DFT results

[r2SCAN+rVV10 with HSE06 band edges] Rb2PtCl6(110)/Ge(110) heterojunction, lattice match 2: VBM of Rb2PtCl6 relative to Ge = -2.00 eV, CBM of Rb2PtCl6 relative to Ge = 0.340 eV
[r2SCAN+rVV10] hexagonal Si3N4(10-10)/BiFeO3(11-20) junction: ideal work of separation (W_sep) = 3.30 J/m^2, smallest cross-interface atomic separation = 1.64 Å, interface dipole barrier = 0.255 eV